First-principles data

We ran DFT (r2SCAN) on V2CuO4 (space group Fd-3m) (remark: not the ground state) and found that its formation enthalpy is -2.16 eV per atom.
When LiSrN (space group I4mm) is calculated with WC (remark: without LO-TO splitting), the top zone-centre optical mode is 572 cm^-1.